Calculated properties

Calculations on HfS8Sn3 (space group #115) (at 6 GPa) with r2SCAN+D3(BJ) yield a relative volume change of -8.845 %.
Calculations on N11Na3V6 (space group #100) (at 4 GPa) with PBEsol yield a relative volume change of -7.023 %.